Simulation summary

| Compound | Symmetry | System | Theory | Remark | Result |
|---|---|---|---|---|---|
| reaction Mo(PhEt)2* → Mo(cyclo[C(CHCH3)CHCHCHCHCH])(PhEt)* + H* on Mo(321) precovered with 7.8 H per nm² | - | 1.67 nm² cell, PhEt: ethylbenzene | RPBE//rev-vdW-DF2 | any barrier to entering the layer is left out | transition-state level on the energy profile, with the gas-phase reactant as zero -0.77 eV |
| Ge | Fd-3m, cubic | ordered alloy with Ga substituting for 1 of 16 Ge atoms, charge-neutral Ge15Ga cell with F-43m symmetry, sheared on the (111) plane in the [11-2] direction, remaining stresses relaxed to zero | DFT-PBEsol | - | shear stress (true) at 21% applied shear strain 4.67 GPa; shear stress (true) at 24.5% applied shear strain 4.74 GPa; shear stress (true) at 28% applied shear strain 4.67 GPa; shear stress (true) at 31.5% applied shear strain 4.47 GPa |
| second intermediate in the aqueous cleavage of the Si-C bond of Si(OH)F2-CH3 (a cluster model of a low-k organosilicate) by F⁻ with NH4⁺ | - | 3 further explicit waters, etchant at 1 mol/L, its parts already together, associative path; at this point: adduct | B3LYP-D4/C-PCM | - | length of the Si–C bond to the leaving group 1.917 Å |
| reaction WH2Cp2(g) + 26 O3(g) → W(s) + 10 CO2(g) + 26 O2(g) + 6 H2O(g) | - | - | ωB97M-V with measured sublimation enthalpies | this method missed its lab check | enthalpy change of the reaction at 298 K -106.87 eV |